First-principles data

| crystal | method | remark | result |
|---|---|---|---|
| F on S's site in free-standing monolayer WS2 (2H) under 2% biaxial tension | r²SCAN+rVV10 | a lower bound, as the guest's own compounds aren't counted; not checked against measurements | neutral dopant formation energy in W-rich conditions with F2(g) as the F reference -1.43 eV; neutral dopant formation energy in S-rich conditions with F2(g) as the F reference -0.17 eV |
| S on Se's site beside a vacancy of Se across the layer in free-standing monolayer 2H-WSe2 | rev-vdW-DF2 | a lower bound, as the guest's own compounds aren't counted; not checked against measurements | neutral defect formation energy under W-rich conditions, with μ_S referenced to α-S 0.62 eV; neutral defect formation energy under Se-rich conditions, with μ_S referenced to α-S 2.10 eV |
| Ag on Mo's site in free-standing monolayer 2H-MoTe2 | r²SCAN+rVV10 | not checked against measurements | formation energy in the neutral charge state with chemical potentials from fcc Ag and bcc Mo 3.70 eV |